When substitutional Ru on Ti sites at the (131) twin boundary of C54-TiSi2 (substituting on the most open Ti site, one solute atom per 0.73 nm², with a the shortest axis and c the longest) is calculated with DFT (r2SCAN) (remark: not checked against measurements), the bulk-to-segregation-site energy difference for the solute, substitutional in bulk TiSi2 as reference (negative = exothermic segregation) is -0.06 eV.